Computed values

Within LAK, nickel cobalt sulfide (NiCoS2) (No. 164) (remark: doubtful: it includes the strain energy of another functional's geometry) is found to have a formation energy of -0.2 eV per atom.